Calculated properties

Cs3SnPo3 (space group C2/m) by r2SCAN+rVV10 -> net spin moment 0.00 Bohr magnetons per atom
Cs16TlAg8Bi7Br48 (space group Fm-3m) by HSEsol -> net spin moment 0.00 Bohr magnetons per atom
MgTe (space group Cmcm, No. 63) by HSE06+D3 -> net spin moment 0.00 Bohr magnetons per atom
TlRh₃O₆ (space group P1̄, No. 2) by DFT (r2SCAN) (remark: the magnetic order is undecided) -> net spin moment 0.00 Bohr magnetons per atom
Rb₄BP₂ (space group R3̄m, No. 166) by r2SCAN+rVV10 (remark: the magnetic order is undecided) -> net spin moment 0.13 Bohr magnetons per atom
NiPd₃AlGe₃ (space group Pm, No. 6) by DFT (r2SCAN) -> net spin moment 0.00 Bohr magnetons per atom
Sr₂Pt₂Al (space group C2/c, No. 15) by DFT (r2SCAN) -> net spin moment 0.00 Bohr magnetons per atom
NaNi₂Ge₂ (space group I4/mmm, No. 139) by DFT (r2SCAN) -> net spin moment 0.00 Bohr magnetons per atom
Sc₂AlN (space group C2/c, No. 15) by DFT (r2SCAN) -> net spin moment 0.00 Bohr magnetons per atom
Tc₃N (space group P6̄m2, No. 187) by DFT (r2SCAN) -> net spin moment 0.00 Bohr magnetons per atom
BaPb₂O₃ (space group P3̄, No. 147) by vdW-DF-cx -> net spin moment 0.00 Bohr magnetons per atom
Ba₄Zn₅As₄O₃ (space group Pmna, No. 53) by r2SCAN+rVV10 -> net spin moment 0.00 Bohr magnetons per atom
OsC₂O₂I₂ (space group P1̄, No. 2) by r2SCAN+rVV10 -> net spin moment 0.00 Bohr magnetons per atom
Sc₂Cr₃O₁₂ (space group Pbcn, No. 60) by r2SCAN+rVV10 -> net spin moment 0.00 Bohr magnetons per atom
Nb4Al4Si4C11 (space group P3m1) by DFT (r2SCAN) -> net spin moment 0.00 Bohr magnetons per atom
K3LaF6 (space group Ia-3) by r2SCAN+rVV10 -> net spin moment 0.00 Bohr magnetons per atom
BaYO₂ (space group R3̄m, No. 166) by r2SCAN+rVV10 -> net spin moment 0.00 Bohr magnetons per atom
Cr4O5F2 (space group P-1) by r2SCAN+U+rVV10 -> net spin moment 0.00 Bohr magnetons per atom
Zr₃WN₆ (space group Ia3̄, No. 206) by DFT (r2SCAN) -> net spin moment 0.00 Bohr magnetons per atom
AgBe4Au7O16 (space group C2/m) by r2SCAN+rVV10 -> net spin moment 0.00 Bohr magnetons per atom
Cs₂MgS₃ (space group P2₁/c, No. 14) by r2SCAN+rVV10 -> net spin moment 0.00 Bohr magnetons per atom
Bi₃O₂S₃ (space group I4/mmm, No. 139) by r2SCAN+D4 -> net spin moment 0.00 Bohr magnetons per atom
Ga₄Zr₃O₁₂ (space group C2/m, No. 12) by hybrid DFT (HSE06) -> net spin moment 0.00 Bohr magnetons per atom
Cu2MgAl3PS5 (space group R3m) by DFT (r2SCAN) -> net spin moment 0.00 Bohr magnetons per atom
Ag₈In₈SbTe₇S₇I (space group P1, No. 1) by HSEsol -> net spin moment 0.00 Bohr magnetons per atom
Lu2TaS6 (space group P-31m) by r2SCAN+D4 -> net spin moment 0.00 Bohr magnetons per atom
double perovskite Ba₂NiMoO₆ by r2SCAN+U -> net spin moment 0.00 Bohr magnetons per atom
LiMgHf₂B₆ (space group P3̄m1, No. 164) by DFT (r2SCAN) -> net spin moment 0.00 Bohr magnetons per atom
InAl2P3 (space group Cmc21) by DFT (r2SCAN) -> net spin moment 0.00 Bohr magnetons per atom
LiCo₂Ni₂ (space group I4/mmm, No. 139) by DFT (r2SCAN) (remark: the magnetic order is undecided) -> net spin moment 0.95 Bohr magnetons per atom
Hf₂Nb₅Ga₃Al₂₀ (space group Cmmm, No. 65) by DFT (r2SCAN) -> net spin moment 0.00 Bohr magnetons per atom
HgTa₄S₈ (space group P6₃/mmc, No. 194) by DFT (r2SCAN) -> net spin moment 0.00 Bohr magnetons per atom